Calculated properties

An O atom (neighbours In at 2.22 Å (which has 5 O), In at 2.24 Å (5 O), Ga at 2.24 Å (5 O), In at 2.30 Å (5 O); 2.42 Å from the defect) at an O vacancy (charge +2; the missing O was bonded to 2 In and 1 Ga; nearest metals In at 1.9 Å, In at 2.3 Å, Ga at 2.6 Å, Ga at 3.1 Å and In at 3.2 Å) in non-crystalline In-Ga oxide of metal composition In:Ga = 1:1 was studied in DFT-r2SCAN (remark: such values missed their lab check; a learned potential made the glass), where its quadrupole coupling C_Q of ¹⁷O equals -3.32 MHz and its field-gradient asymmetry η equals 0.70.